DFT results

1. Bi(IO3)(SO4) (space group P21/c): DD-r²SCANH with spin-orbit coupling minimum direct energy gap less the fundamental gap with the dielectric-dependent hybrid DD-r²SCANH 0.04 eV
2. tetragonal F₁₂Li₃OS₂Ta₃ (space group #85): DD-r²SCANH with spin-orbit coupling minimum direct energy gap less the fundamental gap with the dielectric-dependent hybrid DD-r²SCANH 0.02 eV
3. monoclinic CuGaO₆Ti₂ (space group #12): DD-r²SCANH with spin-orbit coupling minimum direct energy gap less the fundamental gap with the dielectric-dependent hybrid DD-r²SCANH 0.19 eV
4. La2O2(O2) (space group C2/m): DD-r²SCANH with spin-orbit coupling minimum direct energy gap less the fundamental gap with the dielectric-dependent hybrid DD-r²SCANH 0.15 eV
5. trigonal InMg₂PSe₂ (space group #156): DD-r²SCANH with spin-orbit coupling minimum direct energy gap less the fundamental gap with the dielectric-dependent hybrid DD-r²SCANH 0.00 eV
6. rhombohedral AgLaO₆Ti₂ (space group #155): DD-r²SCANH with spin-orbit coupling minimum direct energy gap less the fundamental gap with the dielectric-dependent hybrid DD-r²SCANH 0.06 eV
7. trigonal Ga₂Se₃ (space group #144): DD-r²SCANH with spin-orbit coupling minimum direct energy gap less the fundamental gap with the dielectric-dependent hybrid DD-r²SCANH 0.00 eV
8. ZnInAl2As3Se (space group R3m): DD-r²SCANH with spin-orbit coupling minimum direct energy gap less the fundamental gap with the dielectric-dependent hybrid DD-r²SCANH 0.00 eV
9. rhombohedral NaO₂Y (space group #166): DD-r²SCANH with spin-orbit coupling minimum direct energy gap less the fundamental gap with the dielectric-dependent hybrid DD-r²SCANH 0.00 eV
10. orthorhombic B₃CaGaO₇ (space group #67): DD-r²SCANH with spin-orbit coupling minimum direct energy gap less the fundamental gap with the dielectric-dependent hybrid DD-r²SCANH 0.18 eV
11. monoclinic As₃Mg₂PSi₂ (space group #5): DD-r²SCANH with spin-orbit coupling minimum direct energy gap less the fundamental gap with the dielectric-dependent hybrid DD-r²SCANH 0.00 eV
12. orthorhombic CN₂Sr (space group #62): DD-r²SCANH with spin-orbit coupling minimum direct energy gap less the fundamental gap with the dielectric-dependent hybrid DD-r²SCANH 0.73 eV
13. monoclinic Cs₂P₇Tl (space group #8): DD-r²SCANH with spin-orbit coupling minimum direct energy gap less the fundamental gap with the dielectric-dependent hybrid DD-r²SCANH 0.10 eV
14. orthorhombic AsCsGa₂O₉RbTa (space group #19): DD-r²SCANH with spin-orbit coupling minimum direct energy gap less the fundamental gap with the dielectric-dependent hybrid DD-r²SCANH 0.00 eV
15. Cd2(BF4)As (space group I-42d): DD-r²SCANH with spin-orbit coupling minimum direct energy gap less the fundamental gap with the dielectric-dependent hybrid DD-r²SCANH 0.16 eV
16. tetragonal AlFeGa₂ (space group #113): DD-r²SCANH with spin-orbit coupling minimum direct energy gap less the fundamental gap with the dielectric-dependent hybrid DD-r²SCANH 0.34 eV
17. orthorhombic ordered Mg₀.₅Zn₀.₅O (space group #26): DD-r²SCANH with spin-orbit coupling minimum direct energy gap less the fundamental gap with the dielectric-dependent hybrid DD-r²SCANH 0.00 eV
18. monoclinic La₂NbO₈Ta (space group #8): DD-r²SCANH with spin-orbit coupling minimum direct energy gap less the fundamental gap with the dielectric-dependent hybrid DD-r²SCANH 0.18 eV
19. mazorite (Ba₃O₈P₂): DD-r²SCANH with spin-orbit coupling minimum direct energy gap less the fundamental gap with the dielectric-dependent hybrid DD-r²SCANH 0.04 eV
20. AgAlTe2 (space group P-4m2): DD-r²SCANH with spin-orbit coupling minimum direct energy gap less the fundamental gap with the dielectric-dependent hybrid DD-r²SCANH 0.00 eV
21. hexagonal BP (space group #186): DD-r²SCANH minimum direct energy gap less the fundamental gap with the dielectric-dependent hybrid DD-r²SCANH 1.75 eV
22. monoclinic BiO₄Y (space group #13): DD-r²SCANH with spin-orbit coupling minimum direct energy gap less the fundamental gap with the dielectric-dependent hybrid DD-r²SCANH 0.06 eV
23. cubic C₃N₃RbRu (space group #225): DD-r²SCANH with spin-orbit coupling minimum direct energy gap less the fundamental gap with the dielectric-dependent hybrid DD-r²SCANH 0.00 eV
24. Na2W2O7 (space group Cmce): DD-r²SCANH with spin-orbit coupling minimum direct energy gap less the fundamental gap with the dielectric-dependent hybrid DD-r²SCANH 0.01 eV
25. FeHfTe (space group F-43m): DD-r²SCANH with spin-orbit coupling minimum direct energy gap less the fundamental gap with the dielectric-dependent hybrid DD-r²SCANH 0.53 eV
26. orthorhombic CdGa₂N₄Sn (space group #31): DD-r²SCANH with spin-orbit coupling minimum direct energy gap less the fundamental gap with the dielectric-dependent hybrid DD-r²SCANH 0.00 eV
27. Na2SnGeI3Br3 (space group R3): DD-r²SCANH with spin-orbit coupling minimum direct energy gap less the fundamental gap with the dielectric-dependent hybrid DD-r²SCANH 0.00 eV
28. marcasite FeTe2 (space group Pnnm): DD-r²SCANH with spin-orbit coupling minimum direct energy gap less the fundamental gap with the dielectric-dependent hybrid DD-r²SCANH 0.47 eV
29. trigonal LaO₆SbSn (space group #149): DD-r²SCANH with spin-orbit coupling minimum direct energy gap less the fundamental gap with the dielectric-dependent hybrid DD-r²SCANH 0.11 eV
30. orthorhombic In₃MgP₅Sn (space group #20): DD-r²SCANH with spin-orbit coupling minimum direct energy gap less the fundamental gap with the dielectric-dependent hybrid DD-r²SCANH 0.00 eV
31. tetragonal Se₄SiZn₂ (space group #82): DD-r²SCANH with spin-orbit coupling minimum direct energy gap less the fundamental gap with the dielectric-dependent hybrid DD-r²SCANH 0.00 eV
32. wurtzite ClLi: DD-r²SCANH minimum direct energy gap less the fundamental gap with the dielectric-dependent hybrid DD-r²SCANH 0.00 eV